crystal, symmetry, system, method, result
HfZr3MoC5, R3m, "O substituting for C (site 3 of 5), 1 in 15", HSE, density of states N(E) averaged over approximately EF ± 0.4 eV 0.185 states/eV per atom
TaNb7AsP7, P2, -, r²SCAN-L, density of states N(E) averaged over approximately EF ± 0.4 eV 0.261 states/eV per atom
Sr2IrCoSi2, P-4m2, -, MS1, density of states N(E) averaged over approximately EF ± 0.4 eV 0.492 states/eV per atom
AgInSn, P2/m, "neutral missing tin atom, 24-atom cell", HSE, density of states N(E) averaged over approximately EF ± 0.4 eV 0.335 states/eV per atom
Sr2Au3Ga6, P31m, "neutral missing gallium atom (4-fold site), 33-atom cell", HSE12s, density of states N(E) averaged over approximately EF ± 0.4 eV 0.375 states/eV per atom
Nb4GeSe8, C2/m, -, rVV10, density of states N(E) averaged over approximately EF ± 0.4 eV 0.541 states/eV per atom
La2PdSi3, Fmmm, -, HSE, density of states N(E) averaged over approximately EF ± 0.4 eV 0.387 states/eV per atom
β-ThSi2, -, -, HSE, density of states N(E) averaged over approximately EF ± 0.4 eV 0.451 states/eV per atom
CuAg3In4Te8, R3m, -, GGA-PBEsol, density of states N(E) averaged over approximately EF ± 0.4 eV 0.185 states/eV per atom; enthalpy of mixing ΔH_mix from the R3m end members CuInTe2 and AgInTe2 0.256 meV atom⁻¹
HfTiZr2O2, Pm, -, LDA (VWN), density of states N(E) averaged over approximately EF ± 0.4 eV 0.406 states/eV per atom
MgRh6Si4, P-6m2, "neutral Rh vacancy (5-fold site), 33-atom cell", GGA-PBEsol, density of states N(E) averaged over approximately EF ± 0.4 eV 0.372 states/eV per atom
MgPt12Ga3, P4/mmm, "neutral platinum-on-gallium antisite (site 2 of 2), 32-atom cell", r²SCAN+SOC, density of states N(E) averaged over approximately EF ± 0.4 eV 0.720 states/eV per atom